{"formula": "CaAgF4", "sg": "I4/mcm", "xc": "hybrid DFT (HSE06)", "electronic permittivity": 2.61, "refractive index": 1.62, "birefringence": 0.078, "reflectance below the gap": 0.056, "electronic polarisability [Å³ per formula unit]": 6.85}